Q: What does PBEsol ΔSCF on r2SCAN+rVV10 geometries give for a surface Ti atom (bonded to 7 Si, and to N of the adsorbate; 0.2 Å above the adsorbate-free surface's top heavy atom; one of 2 alike) beside reacted Sn(NMe2)4 (split into C2H6NSn (on Si and Ti), 2 × C2H6N (on Ti) and C2H6N (on Si)) on clean C54-TiSi2(001) (adsorbed at an areal density of 0.64/nm²) (remark: its lab check passed, but had no case like this; the thin slab distorts; the surface is metastable, as it has a lower form; its calibration, in a metal, may not carry over; other products may be lower)?
A: The core-level Ti 2p3/2 binding energy (from the Fermi level, calibrated to one measured line) is 454.11 eV.

Q: What does PBEsol ΔSCF on r2SCAN+rVV10 geometries give for a surface Ti atom (bonded to 5 N, and to N of the adsorbate; level with the adsorbate-free surface's top heavy atom; one of 3 alike) beside adsorbed atomic N on clean (100)-oriented TiN surface (adsorbed at an areal density of 0.86/nm²) (remark: its lab check passed, but had no case like this; its calibration, in a metal, may not carry over; a bond of the surface opens)?
A: The core-level Ti 2p3/2 binding energy (from the Fermi level, calibrated to one measured line) is 454.88 eV.

Q: What does PBEsol ΔSCF on r2SCAN+rVV10 geometries give for a surface Ti atom (bonded to 5 O, and to Cl of the adsorbate; 0.5 Å below the adsorbate-free surface's top heavy atom; one of 3 alike) beside the adsorbed product of the step HfCl3* → HfCl2* + Cl* (earlier: HfCl4 dissociates at its bond to Cl) on bare anatase TiO2(101) (coverage 0.86 per nm²) (remark: its lab check passed, but had no case like this; its calibration, in a metal, may not carry over; the product may have lower forms; less sure for a transition metal in a compound)?
A: The core-level Ti 2p3/2 binding energy (from the vacuum level of the adsorbate-free surface, calibrated to one measured line) is 462.74 eV.

Task: estimate the PBEsol ΔSCF on r2SCAN geometries result for a Ti atom (bonded to 1 O at 1.94 Å, 1 C at 2.09 Å and 4 Al at 2.75 to 3.05 Å; in the electrode's outer plane) in a stack of monoclinic HfO2(001) between Ti3AlC(001) electrodes (remark: atoms' shifts narrowly missed their lab check; one small model of the interface; the stack's own moments are left out).
Answer: core-level Ti 2p3/2 binding energy (from the Fermi level, calibrated to one measured line) 454.91 eV, core-level Ti 2p binding-energy shift (relative to the mean line inside the electrode) 0.33 eV, initial-state part of the Ti 2p shift (relative to the mean line inside the electrode) 0.46 eV and final-state (screening) part of the Ti 2p shift (relative to the mean line inside the electrode) -0.13 eV